Compound	Space group	Case	Method	Remark	Result
amorphous In-Zn mixed oxide with a molar In-to-Zn ratio of 1:1	-	O atom (bonded to 2 In and 1 Zn; 2.82 Å from the defect) at an O vacancy (charge +2; the missing O was bonded to 3 In and 2 Zn; nearest metals In at 2.0 Å, In at 2.4 Å, Zn at 2.5 Å, Zn at 2.7 Å and In at 2.7 Å)	LAK on r2SCAN geometries	such values missed their lab check; a learned potential made the glass	quadrupole coupling C_Q of ¹⁷O 3.43 MHz
three-coordinated Si defect (2 × Si, 1 × O neighbors) near the interface of Si(001) with a SiO₂/HfO₂ stack, SiO₂ next to the Si	-	0.5 Å into the Si from interface 4, the lower (001) face of Si against SiO2, total charge 0, reaction: Si-H + H2O → Si-OH + H2	RPBE + transition-state theory with a kT/h prefactor	one path at one site in one model; more than one step, with one saddle converged; not checked against measurements	log10 of the zero-point-corrected forward rate per second (at 125 °C) -13.8; log10 of the zero-point-corrected forward rate per second (at 400 °C) -2.7
monoclinic ZnGaInO₄	P2/m	Pt_{Ga} center, Ga and Zn ordered in rows, charge +2, spin 1/2, about C1 symmetry, nucleus: O with 1 Pt at 1.85 Å and 2 Zn at 2.10 to 2.13 Å, 1.85 Å from the atom with the most spin	HSE06 hybrid DFT	-	principal ¹⁷O hyperfine value (smallest in size) 15.1 MHz; principal ¹⁷O hyperfine value (middle in size) 19.2 MHz; principal ¹⁷O hyperfine value (largest in size) -84.3 MHz; core-polarization part of the isotropic ¹⁷O hyperfine coupling 27.2 MHz
intermediate in the aqueous oxidation of the Si-Si bond of Si(SiH3)3-SiH3 (a cluster model of silicon) by H2O2	-	3 further explicit waters, etchant at 1 mol/L, multistep oxidation; at this point: with the bond whole	B3LYP-D4/C-PCM	-	Si-Si distance (bond to the leaving group) 2.353 Å
CH₂N* → CH₂* + N* on Al/Ni-terminated NiAl(110)	-	-	r2SCAN+rVV10//rev-vdW-DF2	the same calculation in rev-vdW-DF2 missed its lab check	activation barrier from the adsorbed reactant 1.88 eV
bare monoclinic HfO2(-111)	-	Si atom (in SiH3; bonded to 3 H, and to O of the surface) of reacted trisilylamine (split into SiH3 (on O) and H6NSi2 (on Hf)), coverage 0.76 per nm²	HSE06 ΔSCF on r2SCAN+rVV10 geometries	its lab check passed, but had no case like this; other products may be lower	core-level Si 2p3/2 binding energy (from the vacuum level of the adsorbate-free surface, calibrated to one measured line) 106.71 eV
GaN (P63mc) with Mg on 2.78% of the Ga sites (1.2×10²¹ cm⁻³)	-	periodic array of neutral dopants, at the undoped r2SCAN lattice, site symmetry 3m	r2SCAN meta-GGA	not checked against measurements	mean nearest-neighbor distance of Mg 2.028 Å; shortest nearest-neighbor distance of Mg 2.026 Å; longest nearest-neighbor distance of Mg 2.033 Å; displacement of Mg from the lattice site 0.01 Å; mean nearest-neighbor distance of the replaced atom in the undoped host 1.948 Å
4-layer stack of BN in Ab Bc Ca Ab stacking	-	sites lettered from the bottom, anions in capitals, doped by two symmetric gates, carriers at 300 K, atoms held fixed	r2SCAN+rVV10	not checked against measurements	share of the carriers on layer 1 from the bottom with 3×10¹³ holes per cm² 0.56; share of the carriers on layer 2 from the bottom with 3×10¹³ holes per cm² 0.12; share of the carriers on layer 3 from the bottom with 3×10¹³ holes per cm² 0.09; share of the carriers on layer 4 from the bottom with 3×10¹³ holes per cm² 0.23; share of the carriers on layer 1 from the bottom with 1×10¹³ holes per cm² 0.75; share of the carriers on layer 2 from the bottom with 1×10¹³ holes per cm² 0.17